- C$_{22}$H$_{32}$S$_{4}$ (P$\bar{1}$): HSE06 computed minimum vertical gap between the valence and conduction bands 2.70 eV, computed band gap with SOC 2.56 eV
- Cs3HgMn2Br9 (R3m): HSE06 computed minimum vertical gap between the valence and conduction bands 2.39 eV, computed band gap with SOC 2.37 eV